CdZnO2 (P-4m2) / PET-OMAD-S (machine-learned potential) / bulk modulus 122 GPa
Ag-Rh compound AgRh<sub>3</sub> (#221) / PET-OMAD-S (machine-learned potential) / bulk modulus 231 GPa